[r2SCAN+rVV10] orthorhombic Y3Ge4(001) on tetragonal BaSrTi2O6(100) [perovskite (110)] (remark: this method failed a lab check: work of separation): W_sep = 1.93 J m-2